Computed values

r2SCAN+rVV10 predicts that trigonal MnBr3 (P31, no. 144) has a maximum eigenvalue of the hole effective-mass tensor of 1.82 mₑ, a splitting between the top two valence bands at the VBM of 0.38 eV, a smallest vertical gap to the next band up among states near the conduction band edge of 0.03 eV and a minimum VB1–VB2 splitting over states near the VBM of 0.06 eV.
r2SCAN+rVV10 predicts that hexagonal BaAg2Se2 (P63/mmc, no. 194) has a maximum eigenvalue of the hole effective-mass tensor of 1.81 mₑ, a splitting between the top two valence bands at the VBM of 0.54 eV, a smallest vertical gap to the next band up among states near the conduction band edge of 0.78 eV, a minimum VB1–VB2 splitting over states near the VBM of 0.44 eV, a splitting between the spin-up and spin-down conduction band minima of 0.00 eV and a splitting between the spin-up and spin-down valence band maxima of 0.00 eV.
DFT (r2SCAN) gives scheelite-type TlReO4 a maximum eigenvalue of the hole effective-mass tensor of 2.55 mₑ, a splitting between the top two valence bands at the VBM of 0.78 eV, a smallest vertical gap to the next band up among states near the conduction band edge of 0.36 eV, a minimum VB1–VB2 splitting over states near the VBM of 0.34 eV, a splitting between the spin-up and spin-down conduction band minima of 0.00 eV and a splitting between the spin-up and spin-down valence band maxima of 0.00 eV.
DFT (PBE) gives Rb2Sn2Te3 (I213) a maximum eigenvalue of the hole effective-mass tensor of 0.92 mₑ, a hole DOS mass of 0.82 mₑ, a splitting between the top two valence bands at the VBM of 1.02 eV, a minimum VB1–VB2 splitting over states near the VBM of 0.86 eV and a complexity factor Nv*K* for electrons of 6.4.
DFT (r2SCAN) predicts that orthorhombic SnI2 (Pmmn, no. 59) has a maximum eigenvalue of the hole effective-mass tensor of 1.12 mₑ, a splitting between the top two valence bands at the VBM of 0.10 eV, a smallest vertical gap to the next band up among states near the conduction band edge of 0.00 eV, a minimum VB1–VB2 splitting over states near the VBM of 0.00 eV and a r2SCAN hole effective mass averaged in the layer plane of 0.39 mₑ.
DFT (r2SCAN) predicts that LiSr2Be(B2O5)(BO3) (P21/c) has a maximum eigenvalue of the hole effective-mass tensor of 45.18 mₑ, a splitting between the top two valence bands at the VBM of 0.01 eV, a smallest vertical gap to the next band up among states near the conduction band edge of 0.86 eV, a minimum VB1–VB2 splitting over states near the VBM of 0.00 eV, a splitting between the spin-up and spin-down conduction band minima of 0.00 eV and a splitting between the spin-up and spin-down valence band maxima of 0.00 eV.
r2SCAN+rVV10 predicts that monoclinic Bi3SbBrCl3 (C2/m, no. 12) has a maximum eigenvalue of the hole effective-mass tensor of 13.82 mₑ, a splitting between the top two valence bands at the VBM of 0.13 eV, a smallest vertical gap to the next band up among states near the conduction band edge of 0.05 eV, a minimum VB1–VB2 splitting over states near the VBM of 0.10 eV, a heavier-carrier mean m* of 0.72 mₑ and a contrast between electron and hole directions of 10.3.
DFT (r2SCAN) predicts that orthorhombic SbSeBr (Pnma, no. 62) has a maximum eigenvalue of the hole effective-mass tensor of 1.33 mₑ, a splitting between the top two valence bands at the VBM of 0.47 eV, a smallest vertical gap to the next band up among states near the conduction band edge of 0.00 eV, a minimum VB1–VB2 splitting over states near the VBM of 0.36 eV and a larger of the average electron and hole effective masses in r2SCAN of 0.88 mₑ.
r2SCAN+rVV10 gives rhombohedral CsCN (R3m, no. 160) a maximum eigenvalue of the hole effective-mass tensor of 6.02 mₑ, a splitting between the top two valence bands at the VBM of 2.07 eV, a smallest vertical gap to the next band up among states near the conduction band edge of 0.00 eV and a minimum direct VB1–VB2 splitting near the VBM of 1.58 eV.
DFT (r2SCAN) gives AlAsO4 (I41md) a maximum eigenvalue of the hole effective-mass tensor of 1.98 mₑ, a splitting between the top two valence bands at the VBM of 0.63 eV, a smallest vertical gap to the next band up among states near the conduction band edge of 2.83 eV and a minimum VB1–VB2 splitting over states near the VBM of 0.57 eV.
DFT (r2SCAN) predicts that tetragonal BaLa2S4 (I-42d, no. 122) has a maximum eigenvalue of the hole effective-mass tensor of 4.34 mₑ, a splitting between the top two valence bands at the VBM of 0.00 eV, a smallest vertical gap to the next band up among states near the conduction band edge of 0.03 eV and a minimum VB1–VB2 splitting over states near the VBM of 0.00 eV.
r2SCAN+rVV10 gives monoclinic AgGaTeSe (Cc, no. 9) a maximum eigenvalue of the hole effective-mass tensor of 0.78 mₑ, a splitting between the top two valence bands at the VBM of 0.27 eV, a smallest vertical gap to the next band up among states near the conduction band edge of 1.47 eV, a minimum VB1–VB2 splitting over states near the VBM of 0.20 eV, a splitting between the spin-up and spin-down conduction band minima of 0.00 eV and a splitting between the spin-up and spin-down valence band maxima of 0.00 eV.
DFT (r2SCAN) gives orthorhombic Li3MnCuAs2 (Pnma, no. 62) a maximum eigenvalue of the hole effective-mass tensor of 18.43 mₑ, a splitting between the top two valence bands at the VBM of 0.03 eV, a smallest vertical gap to the next band up among states near the conduction band edge of 0.00 eV, a minimum VB1–VB2 splitting over states near the VBM of 0.00 eV, a splitting between the spin-up and spin-down conduction band minima of 0.00 eV and a splitting between the spin-up and spin-down valence band maxima of 0.00 eV.
r2SCAN+rVV10 predicts that monoclinic CsAg3Se2 (C2/m, no. 12) has a maximum eigenvalue of the hole effective-mass tensor of 5.88 mₑ, a splitting between the top two valence bands at the VBM of 0.16 eV, a smallest vertical gap to the next band up among states near the conduction band edge of 1.15 eV, a minimum VB1–VB2 splitting over states near the VBM of 0.01 eV, a heavier-carrier mean m* of 0.68 mₑ and a contrast between electron and hole directions of 9.7.
r2SCAN+rVV10 predicts that tetragonal RbMnBi (P4/nmm, no. 129) has a maximum eigenvalue of the hole effective-mass tensor of 21 mₑ, a splitting between the top two valence bands at the VBM of 0.00 eV, a smallest vertical gap to the next band up among states near the conduction band edge of 0.52 eV and a minimum VB1–VB2 splitting over states near the VBM of 0.00 eV.
DFT (r2SCAN) gives trigonal Y2O2(CN2) (P-3m1, no. 164) a maximum eigenvalue of the hole effective-mass tensor of 3.48 mₑ, a splitting between the top two valence bands at the VBM of 0.05 eV, a min[E_CB2(k) − E_CB1(k)] for k near the CBM of 1.19 eV and a minimum VB1–VB2 splitting over states near the VBM of 0.00 eV.
DFT (r2SCAN) predicts that elpasolite Rb2NaBiF6 has a maximum eigenvalue of the hole effective-mass tensor of 6.45 mₑ, a splitting between the top two valence bands at the VBM of 2.16 eV, a smallest vertical gap to the next band up among states near the conduction band edge of 0.29 eV, a minimum VB1–VB2 splitting over states near the VBM of 1.92 eV, a heavier-carrier mean m* of 6.45 mₑ and a mean effective mass ratio max(me*, mh*)/min(me*, mh*) of 3.65.
r2SCAN+rVV10 predicts that cubic InI (Fm-3m, no. 225) has a maximum eigenvalue of the hole effective-mass tensor of 0.24 mₑ, a splitting between the top two valence bands at the VBM of 2.48 eV, a smallest vertical gap to the next band up among states near the conduction band edge of 1.19 eV and a minimum VB1–VB2 splitting over states near the VBM of 2.38 eV.
DFT (r2SCAN) gives orthorhombic NaMgP (Pnma, no. 62) a maximum eigenvalue of the hole effective-mass tensor of 1.70 mₑ, a splitting between the top two valence bands at the VBM of 0.15 eV, a smallest vertical gap to the next band up among states near the conduction band edge of 0.32 eV, a minimum VB1–VB2 splitting over states near the VBM of 0.00 eV, a splitting between the spin-up and spin-down conduction band minima of 0.00 eV and a splitting between the spin-up and spin-down valence band maxima of 0.00 eV.
DFT (r2SCAN) predicts that orthorhombic LiMgN has a maximum eigenvalue of the hole effective-mass tensor of 4.85 mₑ, a splitting between the top two valence bands at the VBM of 0.08 eV, a smallest vertical gap to the next band up among states near the conduction band edge of 0.00 eV, a minimum VB1–VB2 splitting over states near the VBM of 0.00 eV, a splitting between the spin-up and spin-down conduction band minima of 0.00 eV and a splitting between the spin-up and spin-down valence band maxima of 0.00 eV.
r2SCAN+rVV10 gives MgS (F-43m) a maximum eigenvalue of the hole effective-mass tensor of 1.56 mₑ, a splitting between the top two valence bands at the VBM of 0.00 eV, a smallest vertical gap to the next band up among states near the conduction band edge of 4.30 eV and a minimum VB1–VB2 splitting over states near the VBM of 0.00 eV.
DFT (r2SCAN) predicts that rhombohedral Ac2BeSnO6 (R-3, no. 148) has a maximum eigenvalue of the hole effective-mass tensor of 2.05 mₑ, a splitting between the top two valence bands at the VBM of 0.63 eV, a smallest vertical gap to the next band up among states near the conduction band edge of 0.38 eV, a minimum VB1–VB2 splitting over states near the VBM of 0.07 eV, a splitting between the spin-up and spin-down conduction band minima of 0.00 eV and a splitting between the spin-up and spin-down valence band maxima of 0.00 eV.
r2SCAN+rVV10 gives trigonal Bi2Mn2Te5 (P-3m1, no. 164) a maximum eigenvalue of the hole effective-mass tensor of 0.71 mₑ, a splitting between the top two valence bands at the VBM of 0.31 eV, a smallest vertical gap to the next band up among states near the conduction band edge of 0.27 eV and a minimum VB1–VB2 splitting over states near the VBM of 0.20 eV.
r2SCAN+rVV10 gives tetragonal PbBI5 (P4/n, no. 85) a maximum eigenvalue of the hole effective-mass tensor of 1.35 mₑ, a splitting between the top two valence bands at the VBM of 0.00 eV, a smallest vertical gap to the next band up among states near the conduction band edge of 0.00 eV, a minimum VB1–VB2 splitting over states near the VBM of 0.00 eV and a limited density-of-states mass mde for electrons of 1.97 mₑ.
r2SCAN+rVV10 predicts that monoclinic AgZnInSe3 (Cm, no. 8) has a maximum eigenvalue of the hole effective-mass tensor of 22.41 mₑ, a splitting between the top two valence bands at the VBM of 1.46 eV, a smallest vertical gap to the next band up among states near the conduction band edge of 2.28 eV, a minimum VB1–VB2 splitting over states near the VBM of 0.37 eV, a splitting between the spin-up and spin-down conduction band minima of 0.00 eV and a splitting between the spin-up and spin-down valence band maxima of 0.00 eV.
DFT (r2SCAN) gives double perovskite Ba2InSbO6 a maximum eigenvalue of the hole effective-mass tensor of 2.07 mₑ, a splitting between the top two valence bands at the VBM of 0.00 eV, a smallest vertical gap to the next band up among states near the conduction band edge of 3.80 eV, a minimum VB1–VB2 splitting over states near the VBM of 0.00 eV, a splitting between the spin-up and spin-down conduction band minima of 0.00 eV and a splitting between the spin-up and spin-down valence band maxima of 0.00 eV.
r2SCAN+rVV10 gives ilmenite-type TiSnO3 (R-3) a maximum eigenvalue of the hole effective-mass tensor of 0.66 mₑ, a splitting between the top two valence bands at the VBM of 2.55 eV, a smallest vertical gap to the next band up among states near the conduction band edge of 0.07 eV, a minimum VB1–VB2 splitting over states near the VBM of 2.44 eV and an average in-plane hole effective mass of 0.39 mₑ.
r2SCAN+rVV10 gives cubic SrPdCl6 (F-43m, no. 216) a maximum eigenvalue of the hole effective-mass tensor of 1.74 mₑ, a splitting between the top two valence bands at the VBM of 0.00 eV, a smallest vertical gap to the next band up among states near the conduction band edge of 1.13 eV, a minimum VB1–VB2 splitting over states near the VBM of 0.00 eV, a m*_max (electrons and holes, all directions) of 1.74 mₑ and a larger of the electron and hole density-of-states effective masses of 6.56 mₑ.
r2SCAN+rVV10 predicts that α-NaFeO2-type SrHfN2 has a maximum eigenvalue of the hole effective-mass tensor of 1.09 mₑ, a splitting between the top two valence bands at the VBM of 0.00 eV, a smallest vertical gap to the next band up among states near the conduction band edge of 4.64 eV, a minimum VB1–VB2 splitting over states near the VBM of 0.00 eV and a limited density-of-states mass mde for electrons of 0.76 mₑ.
r2SCAN+rVV10 predicts that rhombohedral CsYTe2 (R-3m, no. 166) has a maximum eigenvalue of the hole effective-mass tensor of 6.59 mₑ, a hole DOS mass of 1.14 mₑ, a splitting between the top two valence bands at the VBM of 0.00 eV and a minimum VB1–VB2 splitting over states near the VBM of 0.00 eV.
r2SCAN+rVV10 gives rhombohedral PbSb2S4 (R-3m, no. 166) a maximum eigenvalue of the hole effective-mass tensor of 0.76 mₑ, a splitting between the top two valence bands at the VBM of 1.02 eV, a smallest vertical gap to the next band up among states near the conduction band edge of 0.72 eV, a minimum VB1–VB2 splitting over states near the VBM of 0.43 eV and a heavier-carrier mean m* of 0.75 mₑ.
DFT (r2SCAN) predicts that rhombohedral Pb3V2O8 (R-3m, no. 166) has a maximum eigenvalue of the hole effective-mass tensor of 3.39 mₑ, a splitting between the top two valence bands at the VBM of 0.66 eV, a smallest vertical gap to the next band up among states near the conduction band edge of 0.00 eV, a minimum VB1–VB2 splitting over states near the VBM of 0.41 eV, a splitting between the spin-up and spin-down conduction band minima of 0.00 eV and a splitting between the spin-up and spin-down valence band maxima of 0.00 eV.